Computed values

* rhombohedral Co3 Rh2 (R-3m): r²SCAN magnetic moment 1.47 Bohr magnetons per atom
* Na2MnSiSe4 (P-4), neutral Si-on-Mn antisite (site 2 of 2), 32-atom cell: PBEsol+SOC total spin magnetic moment of the cell 4.999 μ_B, maximum local spin moment 4.198 μ_B, largest orbital moment magnitude on any atom 0.017 μ_B